Computed values

NiRh3 (Cmcm), (001) surface; RPBE; adsorption energy of intact N₂ (RPBE): -0.27 eV